compound & space group & case & theory & calculated E_g^dir [eV] \\
\hline
Ge4SSe2Te & Pm & uniaxial [010] strain of +3% & HSE06@PBE & 0.880 \\